Computed values

Sr2CuInO3S in No. 129 / r2SCAN / net moment 0.00 μB/atom
AgC4N3 in No. 43 / r2SCAN / net moment 0.00 μB/atom
NaCu2S2 in No. 58 / r2SCAN+rVV10 / net moment 0.00 μB/atom
Rb2PtC2 in No. 164 / r2SCAN / net moment 0.00 μB/atom
NaNdO2 in No. 141 / r2SCAN (remark: 4f moments left out) / net moment 0.00 μB/atom
BaNbO2N in P4mm / r2SCAN / net moment 0.00 μB/atom
CsThS2 in R-3m / PBEsol / net moment 0.00 μB/atom
CsY2S3 in P-3m1 / r2SCAN / net moment 0.00 μB/atom
NaAuSe in Pnma / r2SCAN+rVV10 / net moment 0.00 μB/atom
RbHTeO3 in P-1 / r2SCAN / net moment 0.00 μB/atom
SrInAl in No. 62 / r2SCAN / net moment 0.00 μB/atom
Zn2AsN3 in No. 36 / HSE06 / net moment 0.00 μB/atom